Computed values

Q: What does rev-vdW-DF2 give for an ordered monolayer of the alcohol C4H10O (R-OH → RO* + H*, R = butyl, H* on a surface anion) on hexagonal La₂O₃, clean (0001) surface (remark: not checked against measurements; a small difference, which magnifies errors; at one density or more, includes a rearrangement of the surface)?
A: The reaction energy per added molecule (on going from 2.99 to 3.74 per nm², negative if favourable) is -1.6 eV and the reaction energy per added molecule (on going from 3.74 to 4.99 per nm², negative if favourable) is -1.4 eV.

Q: What does DD-PBE0 on HSE06 geometries give for the vacancy–nitrogen complex (v_P–N_P) in indium phosphide (InP) (charge 0, spin 1/2, about C1 symmetry, nucleus: P with 4 In at 2.54 to 2.63 Å, 6.3 Å from the atom with the most spin) (remark: this charge is never the stable one; the isotropic part lacks core polarization)?
A: The isotropic ³¹P hyperfine coupling a is 58.0 MHz and the axial ³¹P hyperfine coupling b (A∥ = a + 2b) is 2.38 MHz.

Q: What does rev-vdW-DF2 give for the reaction Ni(NO)* → Ni* + NO* on Al-terminated NiAl(100)?
A: The Ni-N distance in the transition state (breaking bond) is 2.36 Å, the magnitude of the transition state's imaginary frequency (rigid slab) is 127 cm-1, the net Bader charge on the adsorbate in the transition state is -2.54 e and the zero-point correction to the forward barrier is -0.06 eV.

Q: What does ωB97M-V/SMD//B3LYP-D4 give for the aqueous cleavage of the Si-Ge bond of SiH(GeH3)2-GeH3 (a cluster model of SiGe) by acid hydrolysis with H3O⁺ (3 further explicit waters, etchant at 1 mol/L, direct path with no adduct) (remark: this method missed its lab check; probably too high, as the hydronium must stay beside the bond; ωB97M-V's barriers for Ge and SiGe are far above those from measured etch rates)?
A: The Gibbs energy barrier at 25 °C (largest rise from the reactants or any minimum reached first) is 170.9 kJ/mol, the log10 of the Eyring rate per bond in s⁻¹ (25 °C, 1 mol/L of etchant) is -17.1 and the log10 of the second-order Eyring rate constant per bond in L mol⁻¹ s⁻¹ (25 °C, dilute limit) is -17.1.

Q: What does LAK on r²SCAN+rVV10 geometries give for Br-substituted 2H-MoSe₂ (P63/mmc, 2.08% of Se replaced, N_Br = 6.7×10²⁰ cm⁻³) (layered bulk, neutral dopants in a periodic supercell, undoped r2SCAN+rVV10 lattice parameters, without SOC) (remark: the same calculation in HSE06 missed its lab check)?
A: The optical effective mass (undoped host with as many electrons in rigid bands) is 0.682 m_e and the unscreened plasma energy (undoped host with as many electrons in rigid bands) is 1.17 eV.

Q: What does ωB97X-D3(BJ) give for the gas-phase protolysis Ru(CH3)Cp(CO)2 + CH3CH2OH → Ru(CH3CH2O)Cp(CO)2 + CH4?
A: The Ru-C distance (reacting bond in the first reactant) is 2.12 Å, the Ru-C Mayer bond order (reacting bond in the first reactant) is 0.94, the Hirshfeld charge on the Ru in the first reactant is 0.33 e, the H-O distance (reacting bond in the second reactant) is 0.96 Å and the H-O Mayer bond order (reacting bond in the second reactant) is 0.98.

Q: What does DFT (r2SCAN) give for a Zn atom (bonded to 4 O; 3.49 Å from the defect) at an O vacancy (charge +2; the missing O was bonded to 2 In and 1 Zn; nearest metals Zn at 2.1 Å, In at 2.4 Å, In at 2.8 Å, Zn at 3.1 Å and Zn at 3.1 Å) in amorphous multicomponent oxide with In, Ga and Zn cations in a mole ratio of 2:1:3 (remark: such values missed their lab check; a learned potential made the glass; includes a lasting rearrangement of the glass)?
A: The quadrupole coupling C_Q of ⁶⁷Zn is 13.2 MHz and the field-gradient asymmetry η is 0.19.

Task: estimate the hybrid DFT (HSE06) result for Cl on O's site in cubic Y2O3 in Ia-3 (charge -1, spin 1, about C1 symmetry, nucleus: Y with 6 O at 2.23 to 2.38 Å, 3.47 Å from the atom with the most spin).
Answer: net spin on the atom (in its Voronoi cell) 0.116 electrons, net s spin on the atom (in its PAW sphere) 0.004 electrons, net p spin on the atom (in its PAW sphere) 0.018 electrons, net d spin on the atom (in its PAW sphere) 0.053 electrons and net f spin on the atom (in its PAW sphere) 0.004 electrons

Q: What does r²SCAN on r²SCAN+rVV10 geometries give for a surface N atom (bonded to 2 Si, and to C of the adsorbate; 2.7 Å below the adsorbate-free surface's top heavy atom) beside reacted CF2 (inserted into a surface Si-N bond) on amorphous Si2N2O with 1.7 NH2, 3.4 OH and 3.4 NH per nm² (coverage 0.85 per nm²) (remark: one small patch, and a learned potential made the glass; the surface is metastable, as it has a lower form; other products may be lower)?
A: The Bader charge of N (ground state) is -1.93 e and the Bader charge of N (with the core hole, counting its charge) is -1.52 e.

Task: estimate the G0W0@ωB97X-D3(BJ)//ωB97X-D3(BJ) result for gaseous As(NEt2)2(OH) (name: bis(diethylamino)(hydroxy)arsine).
Answer: binding energy of occupied level 7 (counted from the highest, with levels of like energy grouped) 12.3 eV, binding energy of occupied level 8 (counted from the highest, with levels of like energy grouped) 12.7 eV, binding energy of occupied level 9 (counted from the highest, with levels of like energy grouped) 12.9 eV, binding energy of occupied level 10 (counted from the highest, with levels of like energy grouped) 13.1 eV, binding energy of occupied level 11 (counted from the highest, with levels of like energy grouped) 13.4 eV and binding energy of occupied level 12 (counted from the highest, with levels of like energy grouped) 14.0 eV

Task: estimate the hybrid DFT (HSE06) result for Cl on S's site in Ge4SeS3 in P-1 (an ordered alloy, on the 2i site with 3 Ge neighbours at a mean 2.44 Å) (remark: this method missed its lab check).
Answer: highest stable charge 1 e and lowest stable charge -1 e

Q: What does ωB97X-D3(BJ) give for the complex of TiH₂I₂ with AlH₂I formed when TiHI₃ and AlH₃ exchange ligands in the gas phase (calculated as a singlet)?
A: The Al-I distance (bond that the reaction forms) is 2.56 Å and the Al-I Mayer bond order (bond that the reaction forms) is 0.78.

Q: What does DFT (r2SCAN) give for an O vacancy near the interface of GeO2 on Ge(001) (4.8 Å into the amorphous GeO2 from interface 1, at a site bonded to 2 Ge) (remark: one site in one model; shallow levels aren't counted)?
A: The stable charge across the gap of Ge is 0.00 e.

Task: estimate the r²SCAN+rVV10 result for the reaction Cu* + 2 Cl* + CF3COOH(g) → Cu vacancy + CuCl(CF3COO)(g) + HCl(g) at a top Cu atom (originally bonded to 4 Cl) on CuCl₂(001) slab (1.67 nm² surface cell) (remark: this method missed its lab check on which materials etch; a lower magnetic state may exist).
Answer: overall reaction energy per atom removed 3.67 eV

Task: estimate the DLPNO-CCSD(T)/CBS//B3LYP-D4 plus ωB97M-V/SMD solvation result for aqueous hydrolysis of the Si-O bond joining SiH(CH₃)₂ and OSiH₃ in a silylated-oxide or low-k-film cluster model, with water as the only reagent (direct mechanism in pure water, no adduct, 3 extra explicit H2O) (remark: this method missed its lab check).
Answer: Gibbs energy barrier at 25 °C (largest rise from the reactants or any minimum reached first) 135.6 kJ/mol and log10 of the Eyring rate per bond in s⁻¹ (25 °C, in pure water) -11.0

Q: What does DD-PBE0 on HSE06 geometries give for platinum at the aluminum position in α-Al₂O₃ in R3̄c, No. 167 (charge +2, spin 1/2, about C1 symmetry, nucleus: O with 4 Al at 1.85 to 2.00 Å, 3.49 Å from the atom with the most spin)?
A: The isotropic ¹⁷O hyperfine coupling a is -3.48 MHz, the axial ¹⁷O hyperfine coupling b (A∥ = a + 2b) is -4.89 MHz, the quadrupole coupling eQVzz/h of ¹⁷O is 1.98 MHz and the net spin on the atom (in its Voronoi cell) is 0.025 electrons.

Task: estimate the RPBE//rev-vdW-DF2 result for the reaction Ir(hfac)(CO)2(g) + 1/4 B2H6(g) → Ir(s) + 1/2 BH2OC(CF3)(CHC(CF3)(O))(g) + 1/2 Hhfac(g) + 2 CO(g) (Hhfac: hexafluoroacetylacetone (enol), hfac: hexafluoroacetylacetonate) (remark: this method missed its lab check, putting depositions too far uphill).
Answer: electronic reaction energy 1.02 eV, reaction free energy with each gas at 1 bar (200 °C) -0.33 eV, reaction free energy with each gas at 1 bar (300 °C) -0.59 eV and reaction free energy with each gas at 1 bar (400 °C) -0.85 eV

Task: estimate the optB88-vdW//rev-vdW-DF2 result for the dissociation of adsorbed Me-amd into CH₃NC(CH₃)NCH₂* and H* on Cu(111) (Me-amd: N,N'-dimethylacetamidinate) (remark: not checked against measurements).
Answer: reaction energy (each species adsorbed separately) 0.70 eV

Q: What does DFT (r2SCAN) give for Co migration by the vacancy mechanism in OsAl in Pm-3m (on Os's site, paired with a vacancy of Os, rich limits set by the pure elements or spontaneous vacancies, ignoring other compounds) (remark: this method missed its lab check; an upper bound; diffusion in real samples may be far faster)?
A: The activation energy of diffusion with equilibrium vacancies (Os-rich) is 4.18 eV and the activation energy of diffusion with equilibrium vacancies (Al-rich) is 3.29 eV.

Q: What does ωB97M-V//ωB97X-D3(BJ) give for gaseous CrO(NEtMe)2 (name: bis(ethylmethylamido)oxochromium) (remark: not checked against measurements)?
A: The adiabatic electron affinity is 1.51 eV.

Q: What does r²SCAN with half a core hole give for an O atom (neighbours In at 2.13 Å (which has 5 O), In at 2.16 Å (6 O), In at 2.21 Å (6 O), In at 2.35 Å (5 O)) in amorphous multicomponent oxide with In, Ga and Zn cations in a mole ratio of 3:2:1 (quenched, defect-free, sample ID 4, 1 eV broadening applied, energy calibrant: measured ZnO peak) (remark: not checked against measurements; a learned potential made the glass)?
A: The peak cross-section of the O K-edge absorption (1st of 4 peaks) is 1.27 Mb, the peak cross-section of the O K-edge absorption (2nd of 4 peaks) is 0.82 Mb, the peak cross-section of the O K-edge absorption (3rd of 4 peaks) is 0.84 Mb and the peak cross-section of the O K-edge absorption (4th of 4 peaks) is 0.79 Mb.

Q: What does HSE06 ΔSCF on r²SCAN geometries give for an O atom (neighbours Ga at 1.83 Å (which has 4 O), Ga at 1.84 Å (4 O), In at 2.18 Å (2 O); 3.45 Å from the defect) at an O vacancy holding one H (charge -1; as H on metal; the missing O was bonded to 2 In and 1 Ga; nearest metals Ga at 1.6 Å, In at 2.4 Å, In at 2.5 Å, Ga at 3.2 Å and Ga at 3.4 Å) in amorphous indium-gallium oxide (1:2 In:Ga) (remark: not checked against measurements; a learned potential made the glass; metals trap two of the electrons, and in HSE06 such forms are almost never as stable as charge +1; includes a lasting rearrangement of the glass; without the cell's charged background, about 0.2 eV higher per unit of positive charge)?
A: The core-level O 1s binding-energy shift (relative to its element's mean in the defect-free film) is 0.26 eV.

Q: What does r²SCAN on r²SCAN+rVV10 geometries give for the adsorbed product of the step N-H* + SiH(NMe2)3 → N-SiH(NMe2)2* + HNMe2 on (111) surface of TiN with a full NH overlayer where the next nitrogen layer would lie (adsorbate coverage of 1.08 per nm²) (remark: an idealized termination; the product may have lower forms)?
A: The work function with the adsorbate is 2.67 eV.

Q: What does hybrid DFT (HSE06) give for Li on Ga's site next to Si on Ga's site in beta-Ga2O3 in C2/m (in its lowest form at each charge) (remark: not checked against measurements)?
A: The relaxation volume (charge 0) is -2.7 Å³.